Simulation summary

Calculations on CdAlBiS (R3m) with PET-OMAD-S (machine-learned potential) (remark: without LO-TO splitting) yield a top optical phonon of 396 cm-1. With PBEsol, we obtain for CaGaIn₅ (P4/mmm) (remark: without LO-TO splitting) a top optical phonon of 177 cm-1.